Calculated properties

PBE gives InYSb2N4 [No. 25] an atomic volume of 15.0 A^3/atom.